Task: estimate the r²SCAN result for an O atom (bonded to 1 In and 3 Zn; 3.75 Å from the defect) at an O vacancy (charge 0; the missing O was bonded to 1 In, 1 Ga and 1 Zn; nearest metals Ga at 1.5 Å, In at 1.9 Å, Zn at 3.0 Å, Zn at 3.4 Å and Zn at 3.7 Å) in low-density non-crystalline InGaZnO4 (mass density 5.24 g/cm³) (remark: such values missed their lab check; a learned potential made the glass).
Answer: ¹⁷O C_Q 2.22 MHz and asymmetry η_Q of the quadrupole coupling tensor 0.61